Calculated properties

formula, symmetry, case, theory, remark, result
"amorphous multicomponent oxide with In, Ga and Zn cations in a mole ratio of 5:1:3", -, "Zn atom (bonded to 4 O; 3.96 Å from the defect) at interstitial H (charge -1; as H on metal; nearest metals Zn at 1.7 Å, Ga at 1.7 Å, Zn at 2.8 Å, Zn at 2.9 Å and Ga at 3.1 Å)", HSE06 on r2SCAN geometries, "such values missed their lab check; a learned potential made the glass; usually not the lowest form at this charge; includes a lasting rearrangement of the glass; the sign means little, as η is near 1", quadrupole coupling C_Q of ⁶⁷Zn -16.5 MHz
adlayer of tmeda on Al/Ni-terminated NiAl(110), -, "0.94 nm² cell, tmeda: tetramethylethylenediamine", r2SCAN+rVV10//rev-vdW-DF2, not checked against measurements, mean adsorption energy per adsorbate (negative if bound) (1.1 per nm²) -1.57 eV; mean adsorption energy per adsorbate (negative if bound) (2.1 per nm²) -1.19 eV
gas-phase reaction V(NtBu)(OiPr)3 → V(NtBu)(OiPr)2 + OiPr, -, -, r2SCAN-D4//PBE0-D3(BJ), not checked against measurements, bond dissociation enthalpy at 298 K 370.5 kJ/mol
bare TiN(100) surface, -, "reaction WF6 → WF5* + F* at a full inhibitor layer of butanethiol (bound by BuSH → C4H9S* + ½ H2; 5.6 per nm²), at a gas pressure of 10 Pa, in a 1.78 nm² simulation cell", transition-state theory on optB88-vdW//r2SCAN+rVV10, "not checked against measurements; an unconfirmed saddle; its electronic state is in doubt; other bonds change too; the inhibitors move aside, over an unknown barrier; the reference layer relaxed to a lower form; with estimated vibrations", "Arrhenius activation energy of the reaction from the adsorbed state (400 °C) 1.95 eV; log10 of the rate constant of the reaction from the adsorbed state in s⁻¹ (400 °C) -3.7; log10 of the forward rate per site in s⁻¹, ignoring the reverse reaction (400 °C) -12.1"
clean molybdenum (110) surface, -, "reaction [C2H5O]* + Ru(EtCp)2 → EtCp* + [C2H5O]Ru(EtCp) (Ru(EtCp)2 = bis(ethylcyclopentadienyl)ruthenium) at a full inhibitor layer of ethanol (bound by EtOH → C2H5O* + ½ H2; 5.9 per nm²), lateral cell area: 1.54 nm²", rev-vdW-DF2//r2SCAN+rVV10, "not checked against measurements; a structure isn't fully relaxed; an inhibitor lifts off the surface, over an unknown barrier; from a constrained structure, not a true saddle", transition-state energy (relative to the separated reactants) 5.07 eV; activation barrier (from the adsorbed state) 5.66 eV
clean ruthenium (0001) surface, -, "reaction [C6H13S]* + HfCl4 → Cl* + [C6H13S]HfCl3* at a full inhibitor layer of hexanethiol (bound by HexSH → C6H13S* + ½ H2; 5.7 per nm²), less one molecule per cell,, at a gas pressure of 10 Pa, in a 1.57 nm² simulation cell", transition-state theory on optB88-vdW//r2SCAN+rVV10, "not checked against measurements; from a constrained structure, not a true saddle; the top may be a constrained point on the way into the layer; with estimated vibrations", "Arrhenius activation energy of the reaction from the adsorbed state (250 °C) 0.84 eV; log10 of the rate constant of the reaction from the adsorbed state in s⁻¹ (250 °C) 3.9; log10 of the reverse rate constant in s⁻¹ (250 °C) 3.9; log10 of the forward rate per site in s⁻¹, ignoring the reverse reaction (250 °C) -3.0"
gas-phase reaction Sb(SiMe3)Cl2 → SbCl2 + SiMe3, -, -, a collision-limit estimate on ωB97M-V//PBE0-D3(BJ), not checked against measurements, log10 of an upper bound on the high-pressure rate constant in s⁻¹ (200 °C) -8.5; log10 of an upper bound on the high-pressure rate constant in s⁻¹ (300 °C) -3.7; log10 of an upper bound on the high-pressure rate constant in s⁻¹ (400 °C) -0.3
ordered Hf0.5Zr0.5O2, Pc, "interstitial N (N_i), polar orthorhombic phase, Hf and Zr in alternate (001) planes, charge 0, spin 1/2, about C1 symmetry, nucleus: O with 2 Zr at 2.10 to 2.37 Å and 2 Hf at 2.13 to 2.21 Å, 2.64 Å from the atom with the most spin", HSE, -, isotropic ¹⁷O hyperfine coupling a -10.4 MHz; axial ¹⁷O hyperfine coupling b (A∥ = a + 2b) -3.07 MHz; quadrupole coupling eQVzz/h of ¹⁷O -1.04 MHz; field-gradient asymmetry η 0.20; net spin on the atom (in its Voronoi cell) 0.017 electrons; net s spin on the atom (in its PAW sphere) 0.001 electrons
Na atom inserted into amorphous TiN, -, "atom relaxed after insertion at the largest voids, unweighted mean over sites", r²SCAN, a learned potential made the glass, Bader charge of Na (at the easiest hop's saddle) 0.78 e; Bader volume of Na (at the easiest hop's saddle) 6.8 Å³; magnetic moment of Na (at the easiest hop's saddle) 0.0 μB; distance from Na to its nearest atom (at the easiest hop's saddle) 2.14 Å
amorphous oxide of Ga and Zn in the atomic ratio 1:2, -, "O atom (bonded to 1 Ga and 2 Zn; 3.60 Å from the defect) at interstitial H (charge -1; as a hydroxyl; nearest metals Zn at 2.3 Å, Zn at 2.4 Å, Ga at 2.6 Å, Ga at 2.6 Å and Ga at 2.9 Å)", HSE06 on r2SCAN geometries, "such values missed their lab check; a learned potential made the glass; metals trap two of the electrons, and in HSE06 such forms are almost never as stable as charge +1; the sign means little, as η is near 1", quadrupole coupling C_Q of ¹⁷O 5.12 MHz
gaseous Mo(iPrCp)H2, -, name: dihydrido(isopropylcyclopentadienyl)molybdenum, binary-encounter-Bethe (BEB) theory on Hartree-Fock orbitals with an ωB97M-V threshold, not checked against measurements; Hartree-Fock's electronic state may differ from DFT's, "electron-impact ionization rate coefficient (Maxwellian electrons, kT = 2 eV) 8.9e-16 m³/s; electron-impact ionization rate coefficient (Maxwellian electrons, kT = 3 eV) 6e-15 m³/s; electron-impact ionization rate coefficient (Maxwellian electrons, kT = 5 eV) 3.5e-14 m³/s; electron-impact ionization rate coefficient (Maxwellian electrons, kT = 10 eV) 1.7e-13 m³/s"
"AlN(0001), with NH2 on three in four of the top Al atoms and NH3 on the rest, after replacing 1.0 NH2 per nm² by Cl", -, "reaction NH2(surface) + 1/2 Cl2(g) → Cl(surface) + 1/2 N2(g) + H2(g), 1.00 nm² cell", HSE06//r2SCAN+rVV10, not checked against measurements; the polar slab has an unscreened field, mean reaction energy (from zero up to this coverage) -0.99 eV
gas-phase addition reaction of MoO2Cl2 with Si2H6 giving MoO(SiH3O)(SiH3)Cl2, -, -, transition-state theory with Eckart tunneling on PW6B95-D3(BJ)//ωB97X-D3(BJ), not checked against measurements; may be far slower at low pressure, "log10 of the rate constant in cm³ molecule⁻¹ s⁻¹ (100 °C, high-pressure limit) -31.2; log10 of the rate constant in cm³ molecule⁻¹ s⁻¹ (200 °C, high-pressure limit) -27.8; log10 of the rate constant in cm³ molecule⁻¹ s⁻¹ (300 °C, high-pressure limit) -25.5; log10 of the rate constant in cm³ molecule⁻¹ s⁻¹ (400 °C, high-pressure limit) -23.9"
gas-phase dissociative electron attachment e⁻ + Ni(MeCp)H → NiH⁻ + MeCp, -, -, r2SCAN-D4//ωB97X-D3(BJ), not checked against measurements; a ground state's spin is unsure, thermochemical threshold energy at 0 K 2.42 eV
an O vacancy near the interface of HfO2/SiO2 on Si0.5Ge0.5(001) strained to Si, -, "0.1 Å into the amorphous SiO2 from interface 1, the upper (001) face of Si0.5Ge0.5 against SiO2, at a site bonded to 2 Si", r²SCAN, one site in one model; shallow levels aren't counted, stable charge across the gap of Si0.5Ge0.5 0.00 e
amorphous Ta2O5 with 4.7 OH per nm², -, "reaction C3H9OSi* + H* → C3H10OSi at a full inhibitor layer of (dimethylamino)trimethylsilane (bound by SiMe3(NMe2) + H* → SiC3H9* + C2H7N; 3.9 per nm²), 1.27 nm² cell", r2SCAN+rVV10, one patch of a glass that a learned potential made; the slab has a lower form, Bader charge of the reacting H atom at the transition state 0.63 e